First-principles data

crystal  space group  system  functional  remark  result  experimental value
Mo1 Nb1 S5 Se1 Ta1  P1, No. 1  -  rVV10  -  mean atomic volume 19.9 Å³/atom  -
intermetallic Y2TaPd9  P4/mmm, No. 123  neutral B interstitial, 24-atom simulation cell, with respect to the elemental phases  TPSS  doubtful: it includes the strain energy of another functional's geometry  defect formation enthalpy ΔHf 0.33 eV  -
hafnium aluminum gallium nitride (Hf4AlGaN2)  P2/m, No. 10  -  PET-OMat-S (machine-learned potential)  -  mixing energy relative to Hf2GaN and Hf2AlN in the R-3m structure 5.586 meV/atom  -
Fe5Co3  I4/mmm  (100) surface, 7.9 Å film  DFT-r2SCAN  -  magnetic moment per atom 2.44 Bohr magnetons per atom  -
intermetallic Mg8In3  C2/m, No. 12  (110) face, slab thickness = 8.1 Å  DFT-r2SCAN  -  workfunction 3.44 eV  -
lanthanum antimonide (La2Sb)  Pnma, No. 62  (110) face, slab thickness = 8.1 Å  DFT-r2SCAN  -  theoretical bandgap energy 0.00 eV  bulk La2Sb (I4/mmm): band gap 0 eV (a metal, no gap)
intermetallic Ca5Ag  C2/m, No. 12  -  DFT-PBEsol  -  density of electronic states g(E) within roughly 0.2 eV on either side of the Fermi level 1.105 states/eV per atom; modulus of rigidity (Hill average) 9.40 GPa; Young's modulus (Voigt–Reuss–Hill average) 24.51 GPa; Poisson's ratio (Hill) 0.304; polycrystalline longitudinal elastic wave velocity vl 3.708 km/s; polycrystalline transverse sound velocity 1.968 km/s  -
intermetallic La2NiGa8  Cmmm, No. 65  substitutional Zn impurity at the Ga site (site 2 of 3), 1 of 24 replaced  BEEF-vdW  doubtful: it includes the strain energy of another functional's geometry  substitution energy 0.24 eV  -
C1 N4 Nb2 Zr3  Cm, No. 8  -  DFT-PBEsol  -  density of electronic states g(E) within roughly 0.4 eV on either side of the Fermi level 0.345 states/eV per atom  -
tantalum tungsten molybdenum nitride (Ta2WMo5N8)  P3m1, No. 156  substitutional Bi impurity at the Mo site (site 2 of 5), doped with 20% bismuth  DFT-HSE06  -  density of electronic states g(E) within roughly 0.4 eV on either side of the Fermi level 0.319 states/eV per atom  -
Mo2STe3  Pmm2  neutral Mo vacancy (site 2 of 4), 24-atom cell  rev-vdW-DF2  -  theoretical energy gap between occupied and unoccupied states 0.000 eV  -
Ga3 In2 P1 Sb4  R3m, No. 160  (11-20) face, slab thickness = 8.7 Å  HSE12s+SOC  -  theoretical minimum direct band gap 1.341 eV  -